First-principles data

| Crystal | Symmetry | Case | Theory | Result |
|---|---|---|---|---|
| Ca2CdP2 | #36 | at 300 K | r²SCAN | lattice thermal conductivity (a) 3.6 W/(m K); lattice thermal conductivity (b) 2.0 W/(m K); lattice thermal conductivity (c) 2.4 W/(m K) |
| DyOF | R-3m | at 300 K | r²SCAN | lattice thermal conductivity (a) 7.8 W/(m K); lattice thermal conductivity (b) 7.8 W/(m K); lattice thermal conductivity (c) 5.2 W/(m K) |
| Ca2SeS | #166 | at 600 K | r²SCAN | median free path (heat carriers) 13 nm; median speed (heat carriers) 2.6 km/s; median lifetime (heat carriers) 4.9 ps |
| cobalt diphosphide | #14 | - | r²SCAN | rms displacement at 298 K (Co, a) 0.051 Å; rms displacement at 298 K (Co, b) 0.049 Å; rms displacement at 298 K (Co, c) 0.050 Å; rms displacement at 298 K (P, a) 0.059 Å; rms displacement at 298 K (P, b) 0.056 Å; rms displacement at 298 K (P, c) 0.058 Å |